Al4GaP3Se3 (Pmm2) / r2SCAN meta-GGA / enthalpy of formation: -0.8 eV/atom
WMoRhPt (Pmmm) / DFT-LDA / enthalpy of formation: -0.3 eV/atom
Cs2HgSe2 (I4/mmm) / DFT-LDA (remark: doubtful: it includes the strain energy of another functional's geometry) / enthalpy of formation: -0.9 eV/atom
Ga4AsPSb2 (I-4) / r2SCAN meta-GGA / enthalpy of formation: -0.3 eV/atom
TiTaNb2C2 (P3m1) / HSE06 hybrid DFT (remark: doubtful: it includes the strain energy of another functional's geometry) / enthalpy of formation: -0.7 eV/atom
Li2YBiTe4 (P2/m) / r2SCAN meta-GGA / enthalpy of formation: -1.1 eV/atom
Cu3Au-type VIr3 / r2SCAN meta-GGA / enthalpy of formation: -0.5 eV/atom
Ag4Zn2InGa (Cmmm) / r²SCAN+SOC / enthalpy of formation: 0.0 eV/atom